Computed values

hybrid DFT (HSE06) gives CaZrSn2O7 (C2, No. 5) a calculated smallest direct gap of 4.667 eV.